First-principles data

1. amorphous oxide of In and Zn in the atomic ratio 1:2, O atom (bonded to 1 In and 3 Zn; 2.74 Å from the defect) at interstitial H (charge -1; as H on metal; nearest metals Zn at 1.6 Å, Zn at 1.9 Å, In at 2.2 Å, Zn at 3.0 Å and In at 3.4 Å): HSE06 on r²SCAN geometries (remark: such values missed their lab check; a learned potential made the glass; usually not the lowest form at this charge) quadrupole coupling C_Q of ¹⁷O 3.36 MHz
2. amorphous In-Ga-Zn oxide (In:Ga:Zn = 2:3:1), O atom (bonded to 1 In and 2 Ga at 1.82 to 2.22 Å), defect-free, quenched sample 8: HSE06 on r²SCAN geometries (remark: such values missed their lab check; a learned potential made the glass) quadrupole coupling C_Q of ¹⁷O 6.42 MHz
3. amorphous oxide of In and Ga in the atomic ratio 1:5, O atom (bonded to 3 Ga; 3.56 Å from the defect) at an O vacancy (charge +2; the missing O was bonded to 1 In and 2 Ga; nearest metals Ga at 2.1 Å, Ga at 2.3 Å, In at 2.4 Å, Ga at 3.1 Å and Ga at 3.2 Å): LAK on r²SCAN geometries (remark: such values missed their lab check; a learned potential made the glass; includes a lasting rearrangement of the glass) quadrupole coupling C_Q of ¹⁷O 5.34 MHz
4. amorphous oxide of In and Zn in the atomic ratio 1:1, O atom (bonded to 2 In and 2 Zn; 3.62 Å from the defect) at an O vacancy with one H 4.1 Å away (charge -1; as H on metal; the missing O was bonded to 2 In and 2 Zn; the metals nearest to the vacant site are Zn at 1.6 Å, In at 1.8 Å, In at 2.5 Å, In at 3.1 Å and Zn at 3.3 Å): LAK on r²SCAN geometries (remark: such values missed their lab check; a learned potential made the glass; metals trap two of the electrons, and in HSE06 such forms are almost never as stable as charge +1) quadrupole coupling C_Q of ¹⁷O 1.75 MHz
5. amorphous mixed oxide of indium, gallium and zinc in the atomic proportions 3:2:1, O atom (bonded to 2 In and 2 Ga; 2.61 Å from the defect) at an O vacancy holding one H (charge -1; as H on metal; the missing O was bonded to 2 In and 1 Ga; nearest metals Ga at 1.7 Å, In at 1.8 Å, In at 2.2 Å, Ga at 3.1 Å and Ga at 3.4 Å): LAK on r²SCAN geometries (remark: such values missed their lab check; a learned potential made the glass; it may ionize in a larger cell; metals trap two of the electrons, and in HSE06 such forms are almost never as stable as charge +1) quadrupole coupling C_Q of ¹⁷O -1.72 MHz
6. amorphous oxide of In and Ga in the atomic ratio 2:1, O atom (bonded to 1 In and 2 Ga; 2.79 Å from the defect) at interstitial H (charge -1; as H on metal; nearest metals In at 1.8 Å, In at 2.0 Å, Ga at 2.4 Å, Ga at 3.3 Å and Ga at 3.6 Å): HSE06 on r²SCAN geometries (remark: such values missed their lab check; a learned potential made the glass; usually not the lowest form at this charge; the sign means little, as η is near 1) quadrupole coupling C_Q of ¹⁷O -3.74 MHz
7. amorphous oxide of Ga and Zn in the atomic ratio 2:1, O atom (bonded to 2 Ga and 1 Zn; 3.68 Å from the defect) at interstitial H (charge +1; as a hydroxyl; nearest metals Ga at 2.5 Å, Zn at 2.6 Å, Ga at 3.2 Å, Zn at 3.3 Å and Ga at 3.3 Å): HSE06 on r²SCAN geometries (remark: such values missed their lab check; a learned potential made the glass; includes a lasting rearrangement of the glass) quadrupole coupling C_Q of ¹⁷O 5.76 MHz
8. amorphous In-Ga-Zn oxide (In:Ga:Zn = 1:3:6), O atom (neighbours Ga at 1.89 Å (which has 4 O), Zn at 2.00 Å (4 O), In at 2.15 Å (5 O), Zn at 2.16 Å (3 O); 2.4 Å from the defect) at an O vacancy (charge 0; the missing O was bonded to 1 Ga and 3 Zn; nearest metals Zn at 1.5 Å, Ga at 2.2 Å, Zn at 2.4 Å, Zn at 2.6 Å and Ga at 3.1 Å): DFT-r2SCAN (remark: such values missed their lab check; a learned potential made the glass; it may ionize in a larger cell) quadrupole coupling C_Q of ¹⁷O -2.60 MHz, field-gradient asymmetry η 0.65
9. amorphous oxide of In and Ga in the atomic ratio 1:2, O atom (bonded to 1 In and 2 Ga at 1.86 to 2.32 Å), non-defective cell, melt-quench realization 7: HSE06 on r²SCAN geometries (remark: such values missed their lab check; a learned potential made the glass; the sign means little, as η is near 1) quadrupole coupling C_Q of ¹⁷O -4.33 MHz
10. amorphous oxide of In and Ga in the atomic ratio 3:1, O atom (neighbours In at 2.03 Å (which has 4 O), In at 2.10 Å (6 O), In at 2.20 Å (5 O); 2.63 Å from the defect) at an O vacancy holding two H (charge 0; as two H on metals; the missing O was bonded to 3 In and 1 Ga; nearest metals Ga at 2.1 Å, In at 2.2 Å, In at 2.2 Å, In at 2.3 Å and In at 3.6 Å): HSE06 on r²SCAN geometries (remark: such values missed their lab check; a learned potential made the glass) quadrupole coupling C_Q of ¹⁷O 5.89 MHz, field-gradient asymmetry η 0.60
11. amorphous oxide of Ga and Zn in the atomic ratio 1:5, O atom (bonded to 1 Ga and 2 Zn at 1.80 to 1.98 Å), non-defective cell, melt-quench realization 6: DFT-r2SCAN (remark: such values missed their lab check; a learned potential made the glass) quadrupole coupling C_Q of ¹⁷O 4.34 MHz, field-gradient asymmetry η 0.33
12. amorphous In-Zn oxide (In:Zn = 1:5), O atom (bonded to 2 In and 2 Zn; 3.57 Å from the defect) at an O vacancy (charge 0; the missing O was bonded to 1 In and 3 Zn; nearest metals In at 2.1 Å, Zn at 2.2 Å, Zn at 2.5 Å, Zn at 2.7 Å and Zn at 3.1 Å): HSE06 on r²SCAN geometries (remark: such values missed their lab check; a learned potential made the glass; it may ionize in a larger cell) quadrupole coupling C_Q of ¹⁷O 2.63 MHz
13. amorphous oxide of Ga and Zn in the atomic ratio 1:1, O atom (bonded to 1 Ga and 2 Zn; 3.05 Å from the defect) at an O vacancy (charge +2; the missing O was bonded to 1 Ga and 3 Zn; nearest metals Ga at 2.2 Å, Zn at 2.7 Å, Zn at 2.8 Å, Zn at 2.8 Å and Zn at 3.1 Å): LAK on r²SCAN geometries (remark: such values missed their lab check; a learned potential made the glass; includes a lasting rearrangement of the glass) quadrupole coupling C_Q of ¹⁷O 6.20 MHz
14. InGaZnO4 quenched into the amorphous state at 270 K ps⁻¹, O atom (bonded to 1 Ga and 2 Zn; to 2 Ga and 2 Zn without the defect; 3.58 Å from the defect) at interstitial H (charge +1; as a hydroxyl; nearest metals Ga at 2.4 Å, Zn at 2.5 Å, Ga at 3.2 Å, Ga at 3.3 Å and In at 3.4 Å): DFT-r2SCAN (remark: such values missed their lab check; a learned potential made the glass) quadrupole coupling C_Q of ¹⁷O -4.58 MHz, field-gradient asymmetry η 0.46
15. amorphous mixed oxide of indium, gallium and zinc in the atomic proportions 5:1:6, O atom (bonded to 2 In and 2 Zn at 1.95 to 2.16 Å), non-defective cell, melt-quench realization 5: HSE06 on r²SCAN geometries (remark: such values missed their lab check; a learned potential made the glass) quadrupole coupling C_Q of ¹⁷O 0.84 MHz
16. amorphous oxide of In and Zn in the atomic ratio 2:1, O atom (bonded to 4 In; 3.69 Å from the defect) at an O vacancy holding two H (charge 0; as two H on metals; the missing O was bonded to 1 In and 2 Zn; nearest metals Zn at 2.0 Å, In at 2.1 Å, Zn at 2.3 Å, In at 3.4 Å and In at 3.4 Å): HSE06 on r²SCAN geometries (remark: such values missed their lab check; a learned potential made the glass) quadrupole coupling C_Q of ¹⁷O 2.92 MHz
17. Ga2O3 in the amorphous phase, O atom (bonded to 4 Ga at 1.91 to 2.23 Å), non-defective cell, melt-quench realization 8: HSE06 on r²SCAN geometries (remark: such values missed their lab check; a learned potential made the glass) quadrupole coupling C_Q of ¹⁷O 2.32 MHz
18. amorphous mixed oxide of indium, gallium and zinc in the atomic proportions 1:1:4, O atom (bonded to 1 Ga and 2 Zn; 3.04 Å from the defect) at an O vacancy holding one H (charge -1; as H on metal; the missing O was bonded to 1 In and 2 Zn; nearest metals Zn at 1.6 Å, Zn at 1.8 Å, In at 1.8 Å, Zn at 2.8 Å and In at 2.9 Å): HSE06 on r²SCAN geometries (remark: such values missed their lab check; a learned potential made the glass; metals trap two of the electrons, and in HSE06 such forms are almost never as stable as charge +1) quadrupole coupling C_Q of ¹⁷O 4.95 MHz
19. amorphous oxide of Ga and Zn in the atomic ratio 5:1, O atom (bonded to 1 Ga and 2 Zn; 3.07 Å from the defect) at interstitial H (charge +1; as a hydroxyl; nearest metals Ga at 2.3 Å, Zn at 2.3 Å, Ga at 2.6 Å, Ga at 2.7 Å and Ga at 2.8 Å): LAK on r²SCAN geometries (remark: such values missed their lab check; a learned potential made the glass; includes a lasting rearrangement of the glass) quadrupole coupling C_Q of ¹⁷O 5.13 MHz
20. amorphous oxide of Ga and Zn in the atomic ratio 1:2, O atom (bonded to 1 Ga and 3 Zn; 3.30 Å from the defect) at interstitial H (charge +1; as a hydroxyl; nearest metals Zn at 2.3 Å, Zn at 2.5 Å, Ga at 2.6 Å, Zn at 2.8 Å and Ga at 2.9 Å): LAK on r²SCAN geometries (remark: such values missed their lab check; a learned potential made the glass; includes a lasting rearrangement of the glass; the sign means little, as η is near 1) quadrupole coupling C_Q of ¹⁷O 1.88 MHz
21. amorphous mixed oxide of indium, gallium and zinc in the atomic proportions 1:3:2, O atom (bonded to 2 Ga and 1 Zn; 3.50 Å from the defect) at interstitial H (charge -1; as H on metal; nearest metals In at 1.8 Å, In at 2.3 Å, Ga at 2.4 Å, Ga at 2.7 Å and Ga at 3.1 Å): HSE06 on r²SCAN geometries (remark: such values missed their lab check; a learned potential made the glass; usually not the lowest form at this charge; includes a lasting rearrangement of the glass) quadrupole coupling C_Q of ¹⁷O 5.21 MHz
22. amorphous mixed oxide of indium, gallium and zinc in the atomic proportions 4:1:1, O atom (bonded to 2 In and 1 Ga; 1.74 Å from the defect) at interstitial H (charge +1; as a hydroxyl; nearest metals Ga at 2.7 Å, Ga at 2.7 Å, In at 2.8 Å, In at 2.8 Å and In at 3.0 Å): LAK on r²SCAN geometries (remark: such values missed their lab check; a learned potential made the glass) quadrupole coupling C_Q of ¹⁷O 3.58 MHz
23. amorphous mixed oxide of indium, gallium and zinc in the atomic proportions 1:2:1, O atom (bonded to 2 In and 1 Ga; 3.50 Å from the defect) at interstitial H (charge +1; as a hydroxyl; nearest metals Ga at 2.5 Å, Ga at 2.5 Å, Zn at 2.9 Å, In at 3.0 Å and In at 4.0 Å): HSE06 on r²SCAN geometries (remark: such values missed their lab check; a learned potential made the glass; includes a lasting rearrangement of the glass) quadrupole coupling C_Q of ¹⁷O 5.92 MHz
24. amorphous oxide of In and Zn in the atomic ratio 5:1, O atom (bonded to 3 In; 3.10 Å from the defect) at interstitial H (charge -1; as a hydroxyl; nearest metals In at 2.6 Å, In at 2.7 Å, In at 2.7 Å, In at 3.0 Å and In at 3.1 Å): HSE06 on r²SCAN geometries (remark: such values missed their lab check; a learned potential made the glass; it may ionize in a larger cell; metals trap two of the electrons, and in HSE06 such forms are almost never as stable as charge +1; includes a lasting rearrangement of the glass) quadrupole coupling C_Q of ¹⁷O 6.83 MHz